{"compound": "H₃O⁺-assisted hydrolysis of SiF₃–OSi(OH)₃ (a cluster mimicking SiO₂) at the Si–O bond in water", "system": "plus 2 explicit H2O, etchant conc. 1 M, proceeding associatively", "method": "PBE0-D3(BJ)/SMD//B3LYP-D4", "remark": "this method missed its lab check; probably too high, as the hydronium must stay beside the bond", "ΔG(separated reactants → adduct Int4) at 25 °C [kJ mol⁻¹]": 69.6, "relative free energy ΔG of the Si–O bond-breaking transition state TS5 at 25 °C (separated reactants taken as zero) [kJ mol⁻¹]": 78.8, "relative free energy of the product complex (PC) at 25 °C, with the sum of the isolated reactants set to zero [kJ mol⁻¹]": 44.1}
{"compound": "the aqueous cleavage of the Ge-N bond of GeF3-NHGe(OH)3 (a cluster model of the oxidised surface of a nitride of Ge) by water", "system": "3 further explicit waters, in pure water, associative path", "method": "ωB97M-V/SMD//B3LYP-D4", "remark": "this method missed its lab check", "ΔG(separated reactants → adduct Int4) at 25 °C [kJ mol⁻¹]": -56.9, "relative free energy ΔG of the Ge–N bond-breaking transition state TS5 at 25 °C (separated reactants taken as zero) [kJ mol⁻¹]": -14.4, "relative free energy of the product complex (PC) at 25 °C, with the sum of the isolated reactants set to zero [kJ mol⁻¹]": -70.4}
{"compound": "the aqueous cleavage of the Ge-N bond of GeF3-NHGe(OH)3 (a cluster model of the oxidised surface of a nitride of Ge) by HF", "system": "3 further explicit waters, etchant at 1 mol/L, associative path", "method": "LC-ωPBE-D3(BJ)/SMD//B3LYP-D4", "remark": "this method missed its lab check", "ΔG(separated reactants → adduct Int4) at 25 °C [kJ mol⁻¹]": -58.5, "relative free energy ΔG of the Ge–N bond-breaking transition state TS5 at 25 °C (separated reactants taken as zero) [kJ mol⁻¹]": -14.1, "relative free energy of the product complex (PC) at 25 °C, with the sum of the isolated reactants set to zero [kJ mol⁻¹]": -61.4}